## Ca$_4$Cl$_5$F$_3$ (P$\bar{4}$3m, cubic)
DFT (LDA) results
remark: doubtful
harmonic average of the effective mass of holes over crystal directions: 0.928 mₑ

## Cr$_2$Cl$_3$Br$_3$, freestanding sheet
MS2 results
harmonic average of the effective mass of holes over crystal directions: 6.396 mₑ
maximum spin magnetic moment on a single atom: 2.730 μ_B